crystal & space group & functional & result \\
\hline
AgCuGa2Se4 & I-4 & r²SCAN & B0 64 GPa \\
Ge2SiSb3 & C2/m & r2SCAN+D4 & density 5.23 g/cm³; energy above the convex hull of competing phases 73 meV/atom \\